diamond cubic silicon, substitutional S atom adjacent to C in an interstitial position, charge +1, spin 1/2, about Cs symmetry, nucleus: Si with 4 Si at 2.34 to 2.36 Å, 3.37 Å from the atom with the most spin, mean of 2 alike / r2SCAN on HSE06 geometries (remark: the isotropic part lacks core polarization) / isotropic ²⁹Si hyperfine coupling a -19.4 MHz / axial ²⁹Si hyperfine coupling b (A∥ = a + 2b) -5.06 MHz